Calculated properties

compound; symmetry; case; theory; remark; result
SrIn4; I4/mmm; -; r2SCAN+D3(BJ); doubtful; average DOS within approximately ±0.2 eV of the Fermi level 0.211 states/eV per atom
Hf1 Si4 V3; No. 25; (100) in-plane biaxial strain of -2%; DFT-PBE; -; "average DOS within approximately ±0.2 eV of the Fermi level 0.623 states/eV per atom; ΔE vs. the undeformed cell 3.550 meV atom⁻¹; mean biaxial stress (tension positive) -1.959 GPa"